crystal & symmetry & case & functional & nearest-neighbor distance of Pt at the dislocation core, charge state 0 [angstrom] & Löwdin Q(Pt), core site, charge state 0 [e] & separation between the most favourable binding site and the centre of the dislocation core in charge state 0 [angstrom] & percentage excess in Voronoi volume, in the pristine core, at its preferred site in charge state 0 [%] \\
\hline
elemental silicon & Fd-3m & Pt on Si's site at the perfect screw dislocation, Burgers vector 1/2⟨110⟩, line along ⟨110⟩, core structure: glide set, reconstructed with a double period, one defect per 15.4 Å of line & DFT-r2SCAN & 2.35 & 0.31 & 2.7 & 4.8 \\